## RuCuAl4 (R-3m), neutral Al-on-Ru antisite, 24-atom cell
DFT-PBEsol results
average outward movement of the atoms coordinating the defect site: 0.136 Å
maximum host-atom displacement: 0.146 Å

## Hf6AlSiC4 (P-6m2), neutral vacant hafnium site (VHf) (site 1 of 3), 36-atom simulation cell
DFT-PBE results
average outward movement of the atoms coordinating the defect site: 0.151 Å
maximum host-atom displacement: 0.572 Å

## Hf2ZrTiO8 (Pm), neutral Hf vacancy (site 2 of 2), 24-atom cell
DFT-PBEsol results
average outward movement of the atoms coordinating the defect site: 0.118 Å
maximum host-atom displacement: 1.454 Å

## CdZnSSe (P3m1), neutral cadmium-on-zinc antisite defect (CdZn) (next to 1 S and 3 Se), 32-atom simulation cell
DFT-PBE results
average outward movement of the atoms coordinating the defect site: 0.139 Å
maximum host-atom displacement: 0.141 Å

## GeSiO4 (Cmmm), neutral Ge vacancy, under +2% of biaxial strain in the (001) plane ({001} on the underlying tetragonal axes), 24-atom cell
DFT-PBEsol results
average outward movement of the atoms coordinating the defect site: 0.085 Å
maximum host-atom displacement: 0.146 Å

## ZrTi3N4 (Pm-3m), neutral vacant zirconium site (VZr), 32-atom simulation cell
DFT-PBEsol results
average outward movement of the atoms coordinating the defect site: -0.030 Å
maximum host-atom displacement: 0.112 Å

## Ti5CN4 (C2/m), neutral Ti vacancy (next to 6 N), 30-atom cell
DFT-r2SCAN results
average outward movement of the atoms coordinating the defect site: 0.092 Å
maximum host-atom displacement: 0.126 Å

## Ga8Te4Se3S (P3m1), neutral sulfur-on-tellurium antisite defect (STe) (site 3 of 4), 48-atom simulation cell
r²SCAN+D3(BJ) results
average outward movement of the atoms coordinating the defect site: -0.133 Å
maximum host-atom displacement: 0.139 Å